Calculated properties

CaGa₂Ni₃ (space group P6/mmm) | r²SCAN | average volume per atom: 14.8 Å3/atom
calcite-type GaBO3 (space group R-3c) | G0W0 from r2SCAN (with r2SCAN's spin-orbit coupling added) | calculated smallest direct gap from G0W0 with spin-orbit coupling: 7.37 eV | calculated direct QP gap minus fundamental QP gap (G_0W_0, SOC included): 0.00 eV
Ce₁₁In₉Ni₄ (space group Cmmm) | r²SCAN | formation energy per atom: -0.51 eV/atom
Al₂Cu₉La₃ (space group Immm) | r²SCAN | rms Fermi velocity: 3.84 10⁵ m/s | Drude plasma frequency for E ∥ a: 4.21 eV | plasma frequency along the b axis: 3.11 eV | c-axis plasma frequency: 2.98 eV